At the HSE06 hybrid DFT level, SrTiV2O8 (C2/m) shows a calculated minimum direct energy gap of 3.90 eV and a calculated fundamental gap including spin–orbit effects of 3.82 eV.
According to r2SCAN+rVV10, chalcopyrite-type ZnSnP2 (001) (remark: may be polar) has a surface energy γ of 1.20 J/m^2.
According to r2SCAN meta-GGA, antiperovskite Sc3InN (110) (Pm-3m) has a work function φ of 2.80 eV.
According to r2SCAN+U, Na5TlCo2Hf2V6O24 (C2/c) (face: (1 1 0)) has an OER overpotential of 0.93 V, a ΔG_O* − ΔG_OH* of 2.16 eV and an OH* binding free energy ΔG_OH of 1.56 eV.
According to r2SCAN meta-GGA, Al3F11 (C2/m) has a magnetic moment per atom of 0.00 μ_B/atom.
According to r2SCAN meta-GGA, CaAgHgScO4 (P2/m) has a magnetic moment per atom of 0.00 μ_B/atom.
At the r2SCAN+U level, Zn2Fe3(SeO4)6 (P-1) shows a mass per unit volume of 3.39 g/cm^3 and a decomposition energy (negative if stable) of 51 meV per atom.
According to HSEsol, MgCd15Zn16Te31S (Cm) has a calculated band gap of 1.77 eV.
According to r2SCAN meta-GGA, Y2Sc4WN8 (C2/m) has a mean atomic volume of 12.8 A^3/atom.
At the r2SCAN+rVV10 level, LiY2AgTe4 (P2/m) shows a bulk modulus of 45 GPa.
At the r2SCAN meta-GGA level, Na4Mg2Al20O33F2 (R-3m) shows a decomposition energy (negative if stable) of 22 meV per atom.
At the r2SCAN+rVV10 level, a neutral indium vacancy defect in InSn2Bi (Pmmn) (indium chemical potential at its upper limit) shows an E_form of 0.55 eV.
According to HSE06 hybrid DFT, CuGa3Te5 (P2_13) has a calculated band gap of 1.53 eV.
According to HSE06 hybrid DFT, Dy15H4O15F11 (Cm) (remark: 4f levels left out) has a calculated fundamental gap including spin–orbit effects of 5.57 eV.
At the r2SCAN meta-GGA level, Ba3NiO5 (I4/mcm) shows an elastic shear modulus of 35 GPa and a Young's modulus of 92 GPa.
According to the study of doping limits (r2SCAN, against HSE06's band edges), TiSi2O6 (C2/c) has a p-type pinning energy relative to the VBM of 1.35 eV and an n-type doping limit (E_CBM − EF) of -1.03 eV.
According to r2SCAN meta-GGA, La2Y3TaWO12 (10-1) (C2) has a surface energy γ of 1.28 J/m^2.
At the r2SCAN+rVV10 level, ordered Hg0.55Cd0.45Te0.2S0.8 (P-4) shows a mass per unit volume of 6.56 g/cm^3, a decomposition energy (negative if stable) of 33 meV per atom and a cohesive energy per atom of 2.42 eV/atom.
According to DFT-LDA, La2Pt5B2 (P4/mmm) has a heat of formation of -0.72 eV/atom.
According to r2SCAN meta-GGA, Ag2TiAl (P2/m) has a magnetic moment per atom of 0.00 μ_B/atom.
According to r2SCAN meta-GGA, ordered ZrCoGa1.5Al3.5 (013) (Pma2) (non-spin-polarized) has a surface energy γ of 1.55 J/m^2.
According to r2SCAN, against HSE06's band edges, sodium substituting for strontium in Sr3B2N4 (Fd-3m) has a deepest defect level measured from the nearest band edge of 0.44 eV and a dopant acceptor ionisation energy from the valence-band edge of 0.44 eV.
According to DFT (PBEsol), Ti4Ag2Au3C3 (0001) (P6_3/mmc) has a surface energy γ of 1.01 J/m^2.
At the r2SCAN meta-GGA level, Mn2Co3Al (010) (Cmmm) shows a surface energy γ of 2.31 J/m^2.